Simulation summary

Eu3Bi2 (space group R-3c) by r2SCAN -> magnetic moment 4.20 μB per atom